PET-OMat-S (machine-learned potential) predicts that phosphorus-site arsenic in Sr2CaP2O8 [R-3m] (on 1 of 8 sublattice sites) has an energy of substitution of 4.2 eV.
DFT-HSE06 predicts that Pt substituting for Ag in AgCu4Bi [F-43m] (1 in 4) (remark: doubtful) has an energy of substitution of -0.3 eV.